We ran r2SCAN on r2SCAN+rVV10 geometries on a substrate-free alpha-Al2O3 film (R-3c corundum) with (0001) orientation and 8 layers of cations (top and bottom surfaces each with 2 H2O added per 20 Å², Miller indices of the 4.8 × 4.8 × 13.0 Å cell) (remark: not checked against measurements) and found that its total energy minus the energies of α-phase bulk (corundum, R-3c) and isolated H2O at 0 K is -41.3 meV per cation.